Calculated properties

A neutral Te vacancy (next to 3 Ge) in Ge2Bi2STe4 (R3m) (36-atom cell, from the pure elements) was studied in SevenNet-l3i5 (machine-learned potential) (remark: doubtful: it includes the strain energy of another functional's geometry), where its energy of formation equals 1.43 eV.